DFT-r2SCAN run on Ge at the [0001] Σ13 (31-40) symmetric tilt grain boundary in hcp Ru, Ru substitutional site, 2.5 Å off the boundary plane, 1 solute/0.83 nm² (remark: this method missed its lab check) finished: E_seg vs. substitutional solute in bulk Ru (E_seg < 0: segregation favored) = -0.33 eV
RPBE run on F at the Ru(0001)/TiN(001) coincidence interface, area per solute 1.01 nm², supercell with 16:11 surface cells, rotation angle 4.3°, in-plane strains in TiN of 3.1% and -0.2% (remark: not checked against measurements; an idealized interface, with no sites tried inside the TiN) finished: segregation energy at the most stable site, relative to a substitutional site in bulk Ru (negative = favorable segregation) = -3.46 eV